Calculated properties

Compound & Symmetry & System & Method & Remark & V/N [A^3/atom] \\
\hline
NaFeAs & P4/nmm & -2% uniaxial strain along [001] & DFT (PBE) & doubtful & 17 \\
LiCu2 & P6/mmm & - & DFT (PBE) & - & 13 \\
NiAuIn2 & P2/m & ε_biax = -1.5% in the (100) plane & PET-OMat-S (machine-learned potential) & - & 20 \\
SnGeTe2 & R-3m & ε_biax = -2% in the (11-20) plane & MACE-MPA-0 (machine-learned potential) & - & 29 \\